First-principles data

When Sc₄Y₃N₇ [R3̄m, rhombohedral] (R3̄m ordering, 29% unlike pairs) is calculated with LDA (remark: doubtful: it includes the strain energy of another functional's geometry), the energy difference ΔE with respect to the R3m ordered configuration is -0.158 meV per atom.

When CuAu-ordered Ga₀.₅Al₀.₅N is calculated with MACE-MPA-0 (machine-learned potential), the energy difference ΔE with respect to the R3m ordered configuration is -0.727 meV per atom.